Computed values

At the PBEsol on HSE06 geometries level, the (In_{Si}–In_{Si}) defect complex in diamond cubic Si (charge -1, spin 1/2, about D3d symmetry, nucleus: Si with 4 Si at 2.34 to 2.36 Å, 7.55 Å from the atom with the most spin, mean of 6 alike) shows a ∫(ρ↑ − ρ↓) dV over the atom's Voronoi cell of 0.009 electrons.

According to transition-state theory on rev-vdW-DF2//r2SCAN+rVV10, the reaction O-[C4H12NSi]* + WCl5 → O-WCl4* + [C4H12NSi]Cl at a full inhibitor layer of bis(dimethylamino)dimethylsilane (bound by SiMe2(NMe2)2 + H* → SiC4H12N* + C2H7N; 1.8 per nm²) on non-crystalline Al2O3 with 7.2 surface OH groups per square nanometer (supercell area 1.11 nm², p_gas = 10 Pa) (remark: not checked against measurements; from a constrained structure, not a true saddle; one patch of a glass that a learned potential made; the slab has a lower form; the true top may be higher; with estimated vibrations) has a log10 of the site-normalized net reaction rate in s⁻¹ at 250 °C, with competing channels neglected of 0.6, a log10 of the site-normalized net reaction rate in s⁻¹ at 400 °C, with competing channels neglected of 0.2 and a log10 of the site-normalized net reaction rate in s⁻¹ at 550 °C, with competing channels neglected of 0.0.

According to r2SCAN molecular dynamics, one impact of a neutral 48 eV Ar atom on graphite(0001) (incident along the normal, on a line that passes 0.08 Å from C at the top and 1.36 Å from C at the top, slab at 0 K, depths below the host's highest atom, negative above it) (remark: one trajectory, not a mean) has a distance of the incident particle from the nearest target atom 38.5 fs into the simulation of 2.31 Å, a distance of the incident particle from the nearest target atom 80.7 fs into the simulation of 2.25 Å, a distance of the incident particle from the nearest target atom 93.7 fs into the simulation of 2.35 Å, a distance of the incident particle from the nearest target atom 105.2 fs into the simulation of 2.66 Å, a distance of the incident particle from the nearest target atom 125.3 fs into the simulation of 3.57 Å and a distance of the incident particle from the nearest target atom 135.3 fs into the simulation of 3.89 Å.

At the optB88-vdW//r2SCAN+rVV10 level, the reaction Hf(NMe2)4 → Hf(NMe2)3* + NMe2* (Hf(NMe2)4 = tetrakis(dimethylamido)hafnium) at a full inhibitor layer of 1,2,4-triazole (bound by triazole → C2H3N3*; 3.8 per nm²), less one molecule per cell, on bare ruthenium(0001) (surface cell area 1.57 nm²) (remark: not checked against measurements; the inhibitors move aside, over an unknown barrier; the top may be a constrained point on the way into the layer) shows a transition-state energy relative to the separated reactants of -0.83 eV and a change in transition-state energy on inhibition, inhibited minus uninhibited, most favourable site on each surface of 1.73 eV.